Calculated properties

B12 Li1 Mg5 (P6/mmm, No. 191)
functional: DFT-r2SCAN
crystal density: 2.52 g/cc
cohesive energy per atom: 4.85 eV per atom
electronic DOS g(EF): 0.223 per eV per atom

Co4 La1 Sb9 Sn3 (P1, No. 1)
functional: r2SCAN+rVV10
G: 67 GPa
elastic modulus (E): 163 GPa